Calculated properties

vdW-DF2 gives Al(NMe2)3 adsorbed on bare Mo(110) (coverage 0.89 × 10¹⁴ cm⁻², molecular state) a shortest bond from adsorbate Al to surface Mo of 2.75 Å.